Computed values

Crystal  Case  Method  Remark  Ta 4f7/2 BE shift from the substrate signal [eV]
clean (100) facet of the cubic polymorph of TaN (distorted structure)  surface Ta atom (bonded to 5 N, and to F of the adsorbate; 0.5 Å below the adsorbate-free surface's top heavy atom; one of 3 alike) beside reacted hexafluorobutadiene (split into C4F2 (on N and Ta) and 4 × F (on Ta)), surface coverage 0.65 nm⁻²  PBEsol ΔSCF on r2SCAN+rVV10 geometries  its lab check passed, but had no case like this; the thin slab distorts; the surface is metastable, as it has a lower form; the slab is probably too thin, so it may be 0.4 eV off; other products may be lower  0.13